At the PET-OMAD-S (machine-learned potential) level, ordered Sr0.5Ca0.5Mg2Al2N4 in P1 shows a volume of 12.2 A^3/atom.
At the GAM level, Al substituting for B in ZrCo2BSi in I4mm (1 in 5) (remark: doubtful: it includes the strain energy of another functional's geometry) shows a ΔE_sub of 1.64 eV.
According to DFT-LDA, P substituting for As (site 2 of 6) in InAl2As3 in P3m1 (1 in 24) has a calculated largest eigenvalue gap in the neighborhood of the Fermi level of 0.634 eV and a calculated energy of the lowest unoccupied state relative to the highest occupied state of 0.634 eV.
According to GGA-PBEsol, ordered Mg0.2Zn0.8S0.6Te0.4 in R3m has a bulk modulus B_0 of 58 GPa.